DFT results

monoclinic ZrO$_{2}$, Se substituting for O, on the O site with 3 Zr neighbours at a mean 2.09 Å, net spin 1 μB at charge +1 and 0 μB at charge 0 by HISS + one-dimensional multiphonon theory with HSE06 coupling (remark: it has rearranged away from the named sites; one charge is never the lowest (negative U); from an extrapolated curve; other routes probably dominate; depends on where the coupling is taken; such values missed their lab check badly, and real capture can be far faster) → direct multiphonon capture cross-section at 300 K (electron capture at charge +1) 2.3e-22 cm²
wurtzite GaN (space group No. 186), pair made of a vacant N site and Fe substituting for Ga, net spin 5 μB at charge +3 and 4 μB at charge +2, in a metastable form at charge +3 by HSE06 + one-dimensional multiphonon theory (remark: one charge would lose its carrier to a band; the repulsion is overstated; depends on where the coupling is taken; such values missed their lab check badly, and real capture can be far faster) → direct multiphonon capture cross-section at 300 K (hole capture at charge +2) 2e-22 cm², direct multiphonon capture cross-section at 450 K (hole capture at charge +2) 4e-21 cm², direct multiphonon capture coefficient at 300 K (hole capture at charge +2) 2.1e-15 cm³/s, activation energy of the capture cross-section near 300 K (hole capture at charge +2) 0.22 eV
m-HfO$_{2}$, pair made of a H interstitial and In substituting for Hf, net spin 1 μB at charge -1 and 0 μB at charge -2, in a metastable form at charge -1 by HISS + one-dimensional multiphonon theory with HSE06 coupling (remark: one charge is never the lowest (negative U); the pair isn't bound at some charges; the host also self-traps holes; other routes probably dominate; depends on where the coupling is taken; such values missed their lab check badly, and real capture can be far faster) → direct multiphonon capture cross-section at 300 K (hole capture at charge -2) 2.3e-18 cm²
zinc-blende GaAs (space group F-43m), B on Ga's site next to a vacancy of As, net spin 1 μB at charge 0 and 0 μB at charge -1, in a metastable form at charge 0 by HSE06 + one-dimensional multiphonon theory (remark: the same atoms are lower as another defect; a lower electronic state was found; the pair isn't bound at some charges; one vibration describes it poorly; such values missed their lab check badly, and real capture can be far faster) → direct multiphonon capture cross-section at 300 K (electron capture at charge 0) 2.5e-14 cm², direct multiphonon capture cross-section at 150 K (electron capture at charge 0) 3.9e-14 cm², direct multiphonon capture cross-section at 450 K (electron capture at charge 0) 1.8e-14 cm², direct multiphonon capture coefficient at 300 K (electron capture at charge 0) 1.2e-06 cm³/s, activation energy of the capture cross-section near 300 K (electron capture at charge 0) -0.02 eV
4H-SiC, pair made of a vacant C site and B substituting for C, on the quasi-cubic site of C and the quasi-cubic site of C, net spin 1 μB at charge 0 and 0 μB at charge -1 by DD-r2SCAN + one-dimensional multiphonon theory with HSE06 coupling (remark: a lower electronic state was found; from an extrapolated curve; other routes probably dominate; such values missed their lab check badly, and real capture can be far faster) → direct multiphonon capture cross-section at 300 K (hole capture at charge -1) 8e-21 cm²
quartz (SiO$_{2}$) (space group No. 154), pair made of a H interstitial and P substituting for Si, net spin 1 μB at charge +1 and 0 μB at charge 0, in a metastable form at charge 0 by r2SCAN + one-dimensional multiphonon theory with HSE06 coupling (remark: it has rearranged away from the named sites; one charge is never the lowest (negative U); one vibration describes it poorly; other routes probably dominate; such values missed their lab check badly, and real capture can be far faster) → direct multiphonon capture cross-section at 300 K (electron capture at charge +1) 1.1e-23 cm²
β-Ga$_{2}$O$_{3}$, interstitial O, net spin 1 μB at charge +1 and 0 μB at charge 0 by HISS + one-dimensional multiphonon theory with HSE06 coupling (remark: the host also self-traps holes; from an extrapolated curve; such values missed their lab check badly, and real capture can be far faster) → direct multiphonon capture cross-section at 300 K (hole capture at charge 0) 1.7e-15 cm²
cubic CdTe, Ru substituting for Cd, net spin 4 μB at charge 0 and 3 μB at charge -1 by r2SCAN + one-dimensional multiphonon theory with HSE06 coupling (remark: depends on where the coupling is taken; such values missed their lab check badly, and real capture can be far faster) → direct multiphonon capture cross-section at 300 K (electron capture at charge 0) 3e-19 cm²
cubic BN, Ti substituting for B, net spin 0 μB at charge +1 and 1 μB at charge 0 by r2SCAN + one-dimensional multiphonon theory with HSE06 coupling (remark: from an extrapolated curve; other routes probably dominate; such values missed their lab check badly, and real capture can be far faster) → direct multiphonon capture cross-section at 300 K (electron capture at charge +1) 3.8e-21 cm²
monoclinic InGaZnO$_{4}$ (space group No. 10), pair made of a F interstitial and a F interstitial, with its cations ordered, net spin 1 μB at charge -1 and 0 μB at charge -2, in a metastable form at charge -2 by HISS + one-dimensional multiphonon theory with HSE06 coupling (remark: one charge is never the lowest (negative U); from an extrapolated curve; other routes probably dominate; such values missed their lab check badly, and real capture can be far faster) → direct multiphonon capture cross-section at 300 K (hole capture at charge -2) 2.9e-16 cm²
cubic MgO (space group No. 225), Sn substituting for Mg, net spin 0 μB at charge +2 and 1 μB at charge +1 by HSE06 + one-dimensional multiphonon theory (remark: one charge is never the lowest (negative U); from an extrapolated curve; near or past the s-wave limit, so it only shows fast capture; such values missed their lab check badly, and real capture can be far faster) → direct multiphonon capture cross-section at 300 K (electron capture at charge +2) 3.6e-12 cm², direct multiphonon capture cross-section at 150 K (electron capture at charge +2) 7.1e-12 cm², direct multiphonon capture cross-section at 450 K (electron capture at charge +2) 2.5e-12 cm², direct multiphonon capture coefficient at 300 K (electron capture at charge +2) 7.1e-05 cm³/s, activation energy of the capture cross-section near 300 K (electron capture at charge +2) -0.02 eV
rutile TiO2 (space group P42/mnm), Ir on Ti's site, net spin 1 μB at charge 0 and 0 μB at charge -1 by DD-r2SCAN + one-dimensional multiphonon theory with HSE06 coupling (remark: depends on the cell's size; depends on where the coupling is taken; such values missed their lab check badly, and real capture can be far faster) → direct multiphonon capture cross-section at 300 K (electron capture at charge 0) 1.2e-19 cm²
2H-AlN, Pd substituting for Al, net spin 1 μB at charge +2 and 2 μB at charge +1 by DD-r2SCAN + one-dimensional multiphonon theory with HSE06 coupling (remark: other routes probably dominate; such values missed their lab check badly, and real capture can be far faster) → direct multiphonon capture cross-section at 300 K (hole capture at charge +1) 3.2e-20 cm²
ZrSiO4 (space group I41/amd), F on O's site, net spin 1 μB at charge 0 and 0 μB at charge -1, in a metastable form at charge 0 by HSE06 + one-dimensional multiphonon theory (remark: one charge is never the lowest (negative U); near or past the s-wave limit, so it only shows fast capture; such values missed their lab check badly, and real capture can be far faster) → direct multiphonon capture cross-section at 300 K (electron capture at charge 0) 2.1e-14 cm², direct multiphonon capture cross-section at 150 K (electron capture at charge 0) 3.1e-14 cm², direct multiphonon capture cross-section at 450 K (electron capture at charge 0) 1.6e-14 cm², direct multiphonon capture coefficient at 300 K (electron capture at charge 0) 1.2e-07 cm³/s, activation energy of the capture cross-section near 300 K (electron capture at charge 0) -0.02 eV
bixbyite In$_{2}$O$_{3}$ (space group No. 206), pair made of a H interstitial and C substituting for O, net spin 1 μB at charge 0 and 0 μB at charge -1 by HSE06 + one-dimensional multiphonon theory (remark: one charge is never the lowest (negative U); the carrier changes its orbital on the way; the host also self-traps holes; from an extrapolated curve; other routes probably dominate; such values missed their lab check badly, and real capture can be far faster) → direct multiphonon capture cross-section at 300 K (hole capture at charge -1) 6.9e-19 cm², direct multiphonon capture cross-section at 150 K (hole capture at charge -1) 2.1e-19 cm², direct multiphonon capture cross-section at 450 K (hole capture at charge -1) 4e-18 cm², direct multiphonon capture coefficient at 300 K (hole capture at charge -1) 3.6e-12 cm³/s, activation energy of the capture cross-section near 300 K (hole capture at charge -1) 0.09 eV
hexagonal La$_{2}$O$_{3}$, Ni substituting for La, net spin 5 μB at charge +2 and 4 μB at charge +1 by HSE06 + one-dimensional multiphonon theory (remark: the same atoms are lower as another defect; the spin is unsure; the carrier changes its orbital on the way; one vibration describes it poorly; the host also self-traps holes; from an extrapolated curve; such values missed their lab check badly, and real capture can be far faster) → direct multiphonon capture cross-section at 300 K (hole capture at charge +1) 6.2e-17 cm², direct multiphonon capture cross-section at 150 K (hole capture at charge +1) 1.1e-17 cm², direct multiphonon capture cross-section at 450 K (hole capture at charge +1) 1.3e-16 cm², direct multiphonon capture coefficient at 300 K (hole capture at charge +1) 4.8e-10 cm³/s, activation energy of the capture cross-section near 300 K (hole capture at charge +1) 0.05 eV